{"compound": "ScAlN2", "space_group": "R3m", "system": "at 4 GPa", "method": "PET-OMat-S (machine-learned potential)", "volume [Å³/atom]": 12.3}